Calculated properties

With PBE+D3(BJ), we obtain for MgSn5O6 (space group P4mm) (+2.4% biaxial strain in the (001) plane) an a-axis lattice constant of 3.956 Å, a c-axis lattice parameter of 13.57 Å, a ρ$_{calc}$ of 5.580 g/cm^3, a mean nearest-neighbour (NN) spacing of 2.204 Å, a smallest first-neighbour distance of tin of 2.253 Å and a largest Sn–ligand distance in the first coordination shell of 2.286 Å.

With r²SCAN, we obtain for Al$_{6}$WNb (space group No. 65) an E$_{f}$ of -0.31 eV/atom.